First-principles data

HSE06 hybrid DFT run on quartz (O2Si) (P3221, trigonal), N-for-O substitution next to a Mg-for-Si substitution, charge -1, spin 1, about C1 symmetry, nucleus: O with 1 Si at 1.56 Å and 1 Mg at 1.86 Å, 2.85 Å from the atom with the most spin finished: ¹⁷O principal hyperfine coupling constant (smallest in magnitude) = -4.45 MHz, ¹⁷O A-tensor eigenvalue of intermediate magnitude = -4.77 MHz, principal component of A(¹⁷O) with the largest absolute value = -14.7 MHz, core spin-polarisation contribution to A_iso(¹⁷O) = 2.64 MHz
HSE06 hybrid DFT run on monoclinic HfO2 (P21/c), vacancy of O, charge -2, spin 1, on the O site with 4 Hf at a mean 2.20 Å, about C1 symmetry, nucleus: O with 4 Hf at 2.11 to 2.25 Å, 4.53 Å from the atom with the most spin (remark: the ground state is unsure) finished: ¹⁷O principal hyperfine coupling constant (smallest in magnitude) = -0.22 MHz, ¹⁷O A-tensor eigenvalue of intermediate magnitude = -0.68 MHz, principal component of A(¹⁷O) with the largest absolute value = -5.45 MHz, core spin-polarisation contribution to A_iso(¹⁷O) = 0.70 MHz
HSE06 hybrid DFT run on corundum (Al2O3), interstitial H atom next to a missing Al atom, charge -1, spin 1/2, about C1 symmetry, nucleus: O with 3 Al at 1.78 to 1.86 Å and 1 H at 2.04 Å, 3.14 Å from the atom with the most spin finished: ¹⁷O principal hyperfine coupling constant (smallest in magnitude) = -0.41 MHz, ¹⁷O A-tensor eigenvalue of intermediate magnitude = -0.48 MHz, principal component of A(¹⁷O) with the largest absolute value = -9.16 MHz, core spin-polarisation contribution to A_iso(¹⁷O) = 2.22 MHz